Simulation summary

formula  system  theory  remark  result
one Ne atom interacting with a free-standing 1H-MoS2 monolayer containing one V_S on its top face  -  transition-state theory on RPBE-D3(0) on r2SCAN+rVV10 geometries  not checked against measurements; rough, by a factor of ten or more; no tunnelling  log10 of the through-sheet barrier-crossing rate (s⁻¹ per pore, from the gas phase at 1 bar, 25 °C) -140.8; log10 of the through-sheet barrier-crossing rate (s⁻¹ per pore, from the gas phase at 1 bar, 400 °C) -59.1
the gas-phase dissociative ionization e⁻ + N2O → N2⁺ + O + 2 e⁻  parent molecule: nitrous oxide  ωB97M-V//ωB97X-D3(BJ)  unsure, as CCSD(T) disagrees  thermochemical threshold at 0 K 17.58 eV